Computed values

r²SCAN+rVV10 run on (101) Cs3In2AlTe6 surface in I4/mcm, No. 140 finished: γ_surf = 0.33 J/m2
r²SCAN+U run on sodium cuprate(III) in Cmcm, No. 63, (021) facet finished: γ_surf = 1.35 J/m2
r²SCAN run on (110) PbCu5Pt2O12 surface in Pn-3, No. 201 finished: γ_surf = 1.18 J/m2
r²SCAN+rVV10 run on (001) silver monoiodide surface in P4/nmm, No. 129 finished: γ_surf = 0.13 J/m2